DFT results

Q: What does DFT (PBEsol) give for tetragonal Fe$_{2}$Co$_{2}$Pd (I4/mmm)?
A: The ΔE$_{f}$ is 0.03 eV per atom.

Task: estimate the r2SCAN+D3(BJ) result for hexagonal Ti$_{4}$AlSiN$_{2}$ (P$\bar{6}$m2).
Answer: ΔE$_{f}$ -1.35 eV per atom

Task: estimate the HSE06 hybrid DFT result for cubic NiAlGe (F$\bar{4}$3m) (remark: doubtful: it includes the strain energy of another functional's geometry).
Answer: ΔE$_{f}$ -0.46 eV per atom

Q: What does r2SCAN+rVV10 give for rhombohedral MgNi$_{4}$P$_{2}$ (R$\bar{3}$m)?
A: The ΔE$_{f}$ is -0.46 eV per atom.

Q: What does DFT-LDA give for Ga5P2As2Sb (C2) (remark: doubtful: it includes the strain energy of another functional's geometry)?
A: The ΔE$_{f}$ is -0.29 eV per atom.

Task: estimate the PET-OMAD-S (machine-learned potential) result for orthorhombic Pd$_{4}$Te (Fdd2).
Answer: ΔE$_{f}$ -0.18 eV per atom

Q: What does DFT-LDA give for cubic RhCoZnSn (F$\bar{4}$3m) (remark: doubtful: it includes the strain energy of another functional's geometry)?
A: The ΔE$_{f}$ is -0.27 eV per atom.

Task: estimate the DFT (PBEsol) result for tetragonal MgNi2AuN (P4/mmm).
Answer: ΔE$_{f}$ -0.26 eV per atom

Q: What does DFT (PBEsol) give for trigonal ordered In$_{0.25}$Al$_{0.75}$As$_{0.5}$Sb$_{0.5}$ (P3m1)?
A: The ΔE$_{f}$ is -0.18 eV per atom.

Q: What does BLYP give for CaYSn2 (P4/mmm)?
A: The ΔE$_{f}$ is -0.57 eV per atom.

Q: What does HSE06 hybrid DFT give for TaW2Mo (F-43m) (remark: doubtful: it includes the strain energy of another functional's geometry)?
A: The ΔE$_{f}$ is -0.12 eV per atom.

Task: estimate the DFT-LDA result for monoclinic Sc$_{3}$Zr$_{2}$Co$_{2}$ (C2/m) (remark: doubtful: it includes the strain energy of another functional's geometry).
Answer: ΔE$_{f}$ -0.22 eV per atom

Task: estimate the r2SCAN meta-GGA result for hexagonal Ti$_{2}$C (P$\bar{6}$2m).
Answer: ΔE$_{f}$ -0.48 eV per atom

Q: What does vdW-DF-C09 give for orthorhombic Mg$_{2}$LaY$_{2}$ (Cmcm) (remark: doubtful: it includes the strain energy of another functional's geometry)?
A: The ΔE$_{f}$ is -0.04 eV per atom.

Q: What does optPBE-vdW give for Au2HgSiSSe3 (Cm)?
A: The ΔE$_{f}$ is -0.16 eV per atom.

Task: estimate the rVV10 result for monoclinic IrSnSe$_{4}$ (C2/m).
Answer: ΔE$_{f}$ -0.28 eV per atom